Within r²SCAN, a La3PTe2(1 1 0) slab in I4/mmm (6.3 Å film) is found to have a density of states at the Fermi energy of 0.603 states/eV per atom. a HfMoN2(11-20) slab in P-6m2 (7.3 Å film) was studied in PBE (remark: doubtful: it includes the strain energy of another functional's geometry), where its surface energy per unit area equals 2.22 J/m2. Within PBE, a HfSi2(1 0 0) slab in Fddd (5.0 Å film) is found to have an electronic density of states near the Fermi level (within about 0.2 eV) of 0.436 states/eV per atom. Within r²SCAN+D3(BJ), a sheet of HfPtS2Se2 in Pm (1 layer) is found to have an energy of cleavage of 0.38 J/m2. Within PBE, ZnCr2Se4 in Fd-3m is found to have an enthalpy of formation of -0.59 eV atom⁻¹. Sn2Si4C3Ge3 in Cm was studied in PBEsol, where its V/N equals 16.9 Å³/atom. A two-dimensional crystal of ordered In0.5Ga0.5S in R3m (3 layers) was studied in PET-OMAD-S+D3(BJ) (machine-learned potential), where its energy of cleavage equals 0.45 J/m2. Within PET-OMat-S (machine-learned potential), A15 Mo3Al is found to have a polycrystalline longitudinal elastic wave velocity vl of 6.301 km/s, an isotropic aggregate VS of 3.359 km/s and a Debye temperature from elastic wave velocities of 450.5 K. ordered Ta1.5Nb0.5O5 in Pm was studied in MACE-MPA-0 (machine-learned potential), where its enthalpy of formation equals -2.89 eV atom⁻¹. hcp Zn in P63/mmc was studied in vdW-DF-C09, where its electronic density of states near the Fermi level (within about 0.4 eV) equals 0.173 states/eV per atom. Zn4Te2SSe in Amm2 was studied in PBE+D3 (remark: doubtful: it includes the strain energy of another functional's geometry), where its enthalpy of formation equals -0.56 eV atom⁻¹. I substituting for Te (site 3 of 5) in Ge2InSbTe5 in P3m1 (1 in 20) was studied in rVV10, where its substitutional energy equals -0.49 eV. RbKHgO2 in Cmcm was studied in MACE-MPA-0 (machine-learned potential), where its isotropic aggregate VS equals 1.704 km/s and its Debye temperature from elastic wave velocities equals 195.5 K. Within MACE-MPA-0 (machine-learned potential), GeHfSn2O8 in P-4m2 is found to have a V/N of 27.7 Å³/atom. Pb substituting for Na (PbNa) (site 1 of 4) in Na6Cl5Br in P2/m (1 in 12) was studied in PBE, where its lattice parameter a equals 5.780 Å, its b-axis length equals 5.762 Å, its unit cell dimension c equals 9.569 Å, its average bond length at the dopant site (6 nearest neighbors) equals 3.134 Å and its change in cell volume per atom equals 5.328 %. Within PBEsol, Nb substituting for vanadium (Nb(V)) in VZn3 in Pm-3m (1 in 8) is found to have a lattice parameter a of 3.782 Å, an average bond length at the dopant site (12 nearest neighbors) of 2.714 Å and a change in cell volume per atom of 1.279 %. Within PBEsol, ordered In0.5Ga0.5Bi in P-4m2 (remark: doubtful) is found to have an electronic density of states near the Fermi level (within about 0.2 eV) of 0.251 states/eV per atom. Within BLYP, the (11-20) surface of GeSi3 in R3m (5.9 Å film, hydrogen-capped) (remark: doubtful: it includes the strain energy of another functional's geometry) is found to have a γ (relative to bulk and molecular H2) of -0.030 J/m2. Within r²SCAN, Ga substituting for Ag (GaAg) (9-fold site) in MgYAg in P31m (1 in 9) is found to have a substitutional energy of -0.93 eV. an ordered Ge0.5Si0.5O2(1 0 0) slab in Pmn2_1 (5.6 Å film) was studied in HSE06@PBE, where its calculated minimum direct band gap equals 4.787 eV. Within RPBE, Mg substituting for La (MgLa) in AuLaO2 in P6_3/mmc (1 in 8) (remark: doubtful: a missing or small moment may come from starting with too little spin, or none) is found to have a net spin magnetic moment per cell of 0.000 μ_B and a largest local magnetic moment (spin contribution) of 0.000 μ_B. Within PBE, C substituting for Ge (next to 2 Si and 2 Sn) in SnSi3Ge4 in Amm2 (1 in 16) is found to have a lattice parameter a of 4.014 Å, a b-axis length of 8.049 Å, a unit cell dimension c of 11.34 Å, an average bond length at the dopant site (4 nearest neighbors) of 2.107 Å and a change in cell volume per atom of -4.140 %. Hf substituting for Zr (HfZr) in ZrTi2Ga4 in I4/mmm (1 in 4) was studied in PBEsol, where its lattice parameter a equals 6.485 Å, its unit cell dimension c equals 5.381 Å, its average bond length at the dopant site (4 nearest neighbors) equals 2.781 Å and its change in cell volume per atom equals -0.207 %. Within PBE, a two-dimensional crystal of AlN is found to have an E_vac − E_VBM of 5.32 eV. a rock-salt PbTe(0 0 1) slab (9.6 Å film) was studied in vdW-DF-cx, where its E_vac − E_VBM equals 4.59 eV. When PbTe (Fm-3m) is measured, the ionisation energy is 5 eV (photoemission threshold). P substituting for S (PS) in KAuS in Cmcm (1 in 8) was studied in r²SCAN+rVV10, where its net spin magnetic moment per cell equals 1 μ_B and its largest local magnetic moment (spin contribution) equals 0.295 μ_B. Be substituting for B (BeB) in InAl2BSb4 in R3m (1 in 4) was studied in r²SCAN, where its substitutional energy equals -1.77 eV. A sheet of InTeI in P21/c (2 layers) was studied in r²SCAN+D3(BJ), where its harmonic mean of the directional hole effective masses equals 1.859 m_0. LaMnSi in P4/nmm was studied in PBEsol, where its enthalpy of formation equals -0.51 eV atom⁻¹. Within PET-OMat-S (machine-learned potential), Sb substituting for Sn (SbSn) (site 1 of 2) in epsilon-AuSn2 (1 in 16) is found to have a substitutional energy of 0.02 eV. a CuPN2(1 1 0) slab in I-42d (9.3 Å film) was studied in r²SCAN, where its E_vac − E_VBM equals 5.62 eV. Within HSE06@PBE, an alpha-PbO2-type SnO2(0 0 1) slab in Pbcn (5.2 Å film) is found to have an electron affinity (EA) of 6.20 eV. When SnO2 (P42/mnm) is measured, the electron affinity is 4.8 eV.